Computed values

Crystal	System	Method	Remark	Result
Si	hydrogen–platinum defect pair (H_i–Pt_Si), charge +1, Cs symmetry, local vibrational mode: the highest of 2, mainly a stretch of Pt-H	RPBE at r2SCAN's lattice	the structure may be metastable in r2SCAN; may depend on the cell's size and k-points	harmonic vibrational frequency 1697 cm^-1
Q³ α-cristobalite SiO2(101) surface (4.9 SiOH nm⁻²)	band of the O-H stretch of hydrogen-bonded OH bonded to Si (the lower in wavenumber of 2 such; one mode per cell) at the reacting site after the step O-H* + HfCp(NMe2)3 → O-Hf(C5H5)(NMe2)2* + HNMe2, 1.6 nm² cell	PBEsol	such values missed their lab check in r2SCAN+rVV10; the product may have lower forms	harmonic frequency 1559 cm^-1